Computed values

1. InAl2SbAs2 [Imm2, orthorhombic]: PBE formation energy -0.3 eV atom⁻¹
2. GeSiO4 [Cmmm, orthorhombic], P = 6 GPa: r2SCAN hole effective mass (harmonic mean over directions) 1.243 mₑ